Calculated properties

NbPt<sub>6</sub>Sn (#123) was studied in DFT-r2SCAN, where its unscreened Drude plasma energy equals 2.97 eV, its lowest principal unscreened plasma frequency equals 2.86 eV, its lowest-energy plasmon equals 13.33 eV, its solar absorptivity of the opaque material equals 42 %, its fraction of daylight transmitted by a 10-nm-thick film equals 13 % and its width of the hyperbolic frequency range equals 0.00 eV. Within DFT-r2SCAN, Zr3Pd4 (R-3) is found to have an unscreened Drude plasma energy of 2.71 eV, a lowest principal unscreened plasma frequency of 2.37 eV, a lowest-energy plasmon of 12.69 eV, a −Re(ε)/Im(ε) at a wavelength of 633 nm of 0.09, a solar absorptivity of the opaque material of 44 % and a fraction of daylight transmitted by a 10-nm-thick film of 33 %. Within DFT-r2SCAN, Sr<sub>2</sub>AuAl<sub>7</sub> (#99) is found to have an unscreened Drude plasma energy of 4.02 eV, a lowest principal unscreened plasma frequency of 2.19 eV, a lowest-energy plasmon of 12.86 eV, a −Re(ε)/Im(ε) at a wavelength of 633 nm of 0.03, a solar absorptivity of the opaque material of 40 % and a fraction of daylight transmitted by a 10-nm-thick film of 17 %. Within DFT-r2SCAN, ScPdAgAu (I-4m2) is found to have an unscreened Drude plasma energy of 4.49 eV, a lowest principal unscreened plasma frequency of 4.32 eV, a lowest-energy plasmon of 10.10 eV, a solar absorptivity of the opaque material of 46 %, a fraction of daylight transmitted by a 10-nm-thick film of 27 % and a width of the hyperbolic frequency range of 0.00 eV. Mo<sub>3</sub>B (#63) was studied in DFT-r2SCAN, where its unscreened Drude plasma energy equals 4.40 eV, its lowest principal unscreened plasma frequency equals 3.97 eV, its solar absorptivity of the opaque material equals 38 %, its fraction of daylight transmitted by a 10-nm-thick film equals 14 %, its width of the hyperbolic frequency range equals 0.00 eV and its mean interband ε″ (800–2500 nm) equals 53. Within DFT-r2SCAN, BaAsTeO6 (P312) is found to have an unscreened Drude plasma energy of 1.20 eV, a lowest principal unscreened plasma frequency of 0.41 eV, a lowest-energy plasmon of 0.70 eV, an interband transition threshold of 2.55 eV, an energy width of the transparent range above the plasmon of 1.86 eV and a solar absorptivity of the opaque material of 88 %. Within DFT-r2SCAN, LaCo3Zn2 (P6/mmm) is found to have an unscreened Drude plasma energy of 4.44 eV, a lowest principal unscreened plasma frequency of 3.58 eV, a lowest-energy plasmon of 13.38 eV, a −Re(ε)/Im(ε) at a wavelength of 633 nm of 0.01, a solar absorptivity of the opaque material of 41 % and a fraction of daylight transmitted by a 10-nm-thick film of 26 %. Within DFT-r2SCAN, La5Ru2Sn (I4/mcm) is found to have an unscreened Drude plasma energy of 2.26 eV, a lowest principal unscreened plasma frequency of 2.02 eV, a lowest-energy plasmon of 11.41 eV, a −Re(ε)/Im(ε) at a wavelength of 633 nm of 0.01, a solar absorptivity of the opaque material of 41 % and a fraction of daylight transmitted by a 10-nm-thick film of 19 %. La<sub>3</sub>Cu<sub>2</sub>Zn<sub>3</sub> (#63) was studied in DFT-r2SCAN, where its unscreened Drude plasma energy equals 2.95 eV, its lowest principal unscreened plasma frequency equals 2.44 eV, its lowest-energy plasmon equals 12.17 eV, its −Re(ε)/Im(ε) at a wavelength of 633 nm equals 0.44, its solar absorptivity of the opaque material equals 35 % and its fraction of daylight transmitted by a 10-nm-thick film equals 25 %. Within DFT-r2SCAN, Sc<sub>6</sub>RhGa<sub>5</sub> (#65) is found to have an unscreened Drude plasma energy of 2.57 eV, a lowest principal unscreened plasma frequency of 2.31 eV, a lowest-energy plasmon of 14.13 eV, a solar absorptivity of the opaque material of 43 %, a fraction of daylight transmitted by a 10-nm-thick film of 23 % and a width of the hyperbolic frequency range of 0.00 eV. CaAlGe (#187) was studied in DFT-r2SCAN, where its unscreened Drude plasma energy equals 4.42 eV, its lowest principal unscreened plasma frequency equals 3.70 eV, its lowest-energy plasmon equals 0.96 eV, its interband transition threshold equals 0.95 eV, its energy width of the transparent range above the plasmon equals 0.00 eV and its solar absorptivity of the opaque material equals 55 %. La<sub>3</sub>MgIn<sub>2</sub> (#164) was studied in DFT-r2SCAN, where its unscreened Drude plasma energy equals 2.10 eV, its lowest principal unscreened plasma frequency equals 2.03 eV, its lowest-energy plasmon equals 11.28 eV, its −Re(ε)/Im(ε) at a wavelength of 633 nm equals 0.03, its solar absorptivity of the opaque material equals 41 % and its fraction of daylight transmitted by a 10-nm-thick film equals 21 %. Within r2SCAN+rVV10, Ca<sub>3</sub>GaP (#62) is found to have an unscreened Drude plasma energy of 2.72 eV, a lowest principal unscreened plasma frequency of 0.59 eV, a lowest-energy plasmon of 1.40 eV, an energy width of the transparent range above the plasmon of 0.00 eV, a solar absorptivity of the opaque material of 56 % and a fraction of daylight transmitted by a 10-nm-thick film of 48 %. SrCu3Sn2 (C2/m) was studied in DFT-r2SCAN, where its unscreened Drude plasma energy equals 4.23 eV, its lowest principal unscreened plasma frequency equals 2.62 eV, its lowest-energy plasmon equals 12.41 eV, its −Re(ε)/Im(ε) at a wavelength of 633 nm equals 0.01, its solar absorptivity of the opaque material equals 43 % and its fraction of daylight transmitted by a 10-nm-thick film equals 31 %. Within DFT-r2SCAN, PrPtAl (#62) is found to have an unscreened Drude plasma energy of 3.16 eV, a lowest principal unscreened plasma frequency of 2.56 eV, a lowest-energy plasmon of 14.12 eV, a −Re(ε)/Im(ε) at a wavelength of 633 nm of 0.16, a solar absorptivity of the opaque material of 40 % and a fraction of daylight transmitted by a 10-nm-thick film of 28 %. Th<sub>2</sub>Zn<sub>17</sub> (#166) was studied in DFT-r2SCAN, where its unscreened Drude plasma energy equals 3.96 eV, its lowest principal unscreened plasma frequency equals 3.80 eV, its lowest-energy plasmon equals 13.10 eV, its −Re(ε)/Im(ε) at a wavelength of 633 nm equals 0.16, its solar absorptivity of the opaque material equals 33 % and its fraction of daylight transmitted by a 10-nm-thick film equals 11 %. Within DFT-r2SCAN, La3Ga4Ge4 (P2/m) is found to have an unscreened Drude plasma energy of 2.46 eV, a lowest principal unscreened plasma frequency of 1.55 eV, a lowest-energy plasmon of 13.89 eV, a solar absorptivity of the opaque material of 49 %, a fraction of daylight transmitted by a 10-nm-thick film of 20 % and a width of the hyperbolic frequency range of 0.00 eV. Within DFT-r2SCAN, Ba<sub>2</sub>SrAl<sub>2</sub>Sn<sub>2</sub> (#71) is found to have an unscreened Drude plasma energy of 2.04 eV, a lowest principal unscreened plasma frequency of 0.74 eV, a lowest-energy plasmon of 10.50 eV, an interband transition threshold of 0.37 eV, a solar absorptivity of the opaque material of 58 % and a fraction of daylight transmitted by a 10-nm-thick film of 28 %. Within DFT-r2SCAN, Ba<sub>2</sub>Zn<sub>6</sub>Ge<sub>3</sub> (#189) is found to have an unscreened Drude plasma energy of 2.63 eV, a lowest principal unscreened plasma frequency of 1.76 eV, a lowest-energy plasmon of 11.66 eV, an interband transition threshold of 0.55 eV, a solar absorptivity of the opaque material of 49 % and a fraction of daylight transmitted by a 10-nm-thick film of 15 %. Ba<sub>2</sub>Zn<sub>4</sub>In<sub>3</sub>Al (#115) was studied in DFT-r2SCAN, where its unscreened Drude plasma energy equals 5.19 eV, its lowest principal unscreened plasma frequency equals 4.59 eV, its lowest-energy plasmon equals 10.65 eV, its −Re(ε)/Im(ε) at a wavelength of 633 nm equals 0.14, its solar absorptivity of the opaque material equals 39 % and its fraction of daylight transmitted by a 10-nm-thick film equals 25 %. Within DFT-r2SCAN, Sc<sub>2</sub>SbP (#194) is found to have an unscreened Drude plasma energy of 2.85 eV, a lowest principal unscreened plasma frequency of 2.11 eV, a lowest-energy plasmon of 16.60 eV, a solar absorptivity of the opaque material of 57 %, a fraction of daylight transmitted by a 10-nm-thick film of 31 % and a width of the hyperbolic frequency range of 0.00 eV. PdCu<sub>2</sub>Au (#139) was studied in DFT-r2SCAN, where its unscreened Drude plasma energy equals 6.99 eV, its lowest principal unscreened plasma frequency equals 6.64 eV, its −Re(ε)/Im(ε) at a wavelength of 633 nm equals 0.63, its solar absorptivity of the opaque material equals 32 %, its fraction of daylight transmitted by a 10-nm-thick film equals 29 % and its width of the hyperbolic frequency range equals 0.00 eV. CaZn<sub>5</sub>Ga<sub>7</sub> (#44) was studied in DFT-r2SCAN, where its unscreened Drude plasma energy equals 6.58 eV, its lowest principal unscreened plasma frequency equals 6.18 eV, its lowest-energy plasmon equals 13.21 eV, its −Re(ε)/Im(ε) at a wavelength of 633 nm equals 1.2, its solar absorptivity of the opaque material equals 16 % and its fraction of daylight transmitted by a 10-nm-thick film equals 10 %. Sr<sub>2</sub>ZnAl<sub>7</sub> (#115) was studied in DFT-r2SCAN, where its unscreened Drude plasma energy equals 4.15 eV, its lowest principal unscreened plasma frequency equals 1.85 eV, its lowest-energy plasmon equals 12.80 eV, its solar absorptivity of the opaque material equals 40 %, its fraction of daylight transmitted by a 10-nm-thick film equals 13 % and its width of the hyperbolic frequency range equals 0.00 eV.